Computed values

When Sc2GeSb in R-3m is calculated with DFT-r2SCAN, the formation energy is -0.86 eV per atom.
We ran DFT-r2SCAN on Zr2NiGe in P21/m and found that its volume is 17.9 Å³ per atom.
When SrSiF6 in R-3m is calculated with DFT-r2SCAN, the shear modulus is 32 GPa and the Young's modulus is 83 GPa.
We ran DFT-r2SCAN on the MgRhSb (110) surface in F-43m and found that its surface energy is 1.03 J/m².
We ran DFT-r2SCAN on SrMg(CO3)2 in R-3 and found that its volume is 11.5 Å³ per atom.
When Ge2TeSe in Pm is calculated with r²SCAN+rVV10, the volume is 25.5 Å³ per atom.
We ran DFT-r2SCAN on the BaPd2Sb2 (111) surface in P4/nmm and found that its surface energy is 0.68 J/m².
We ran DFT-HSE06 on CoAs2O6 in P-31m and found that its volume is 9.9 Å³ per atom.
When Mg3HgS4 in P-43m is calculated with G0W0 from HSE06, the least direct gap by G0W0 from HSE06 is 3.84 eV and the excess of the least direct gap over the band gap by G0W0 from HSE06 is 0.00 eV.
When Ni3Fe2(SeO3)6·2H2O in P-1 is calculated with r²SCAN+U+rVV10, the density is 4.35 g/cm³ and the energy above competing phases is -9 meV/atom.
When PbMgGa2N4 in I-42m is calculated with DFT-HSE06, the calculated least direct gap is 1.59 eV.
When half-Heusler LiAlSi is calculated with DFT-r2SCAN, the formation energy is -0.25 eV per atom.
When Mn3TeO6 in R-3 is calculated with r²SCAN+U, the shear modulus is 51 GPa and the Young's modulus is 136 GPa.
When the Hg3Bi4Sb2 (010) surface in C2/m is calculated with r²SCAN+rVV10, the work function is 4.12 eV.
We ran G0W0 from HSE06 on Ga2GeS in I-42d and found that its least direct gap by G0W0 from HSE06 is 1.79 eV and its excess of the least direct gap over the band gap by G0W0 from HSE06 is 0.00 eV.
We ran DFT-r2SCAN on Hf3Cu2Ga4 in Cm and found that its formation energy is -0.46 eV per atom.
When Hg2Cd2ZnSe5 in C2 is calculated with G0W0 from r²SCAN, before the exciton, the calculated band gap by G0W0, before the exciton is 0.94 eV.
We ran DFT-r2SCAN on Nb5Te in Cmmm and found that its formation energy is -0.10 eV per atom.
When the Tl3HoS3 (201) surface in P21/m is calculated with r²SCAN+rVV10, the surface energy is 0.26 J/m².
When Cu2MgSiSeS3 in Cm is calculated with HSEsol, the net magnetic moment is 0.00 μB per atom.
When NaV4O8 in Cm is calculated with derived from the RPA on the spins' coupling (on r²SCAN+U's orbitals) (remark: too small to rank the orders), the lead of the best antiparallel order over parallel spins by the RPA is -1.8 meV per magnetic atom.
We ran r²SCAN+rVV10 on CaLu2Te4 in P2/m and found that its density is 6.49 g/cm³, its energy above competing phases is 12 meV/atom and its cohesive energy is 4.70 eV/atom. When CaLu2Te4 (rhombohedral) is measured, the density is 6.42 g/cm³.
We ran r²SCAN+rVV10 on CuInTeS in I212121 and found that its formation energy is -0.44 eV per atom.
We ran DFT-r2SCAN on the (110) surface of KInSe2 in I-42d and found that its surface energy is 0.35 J/m².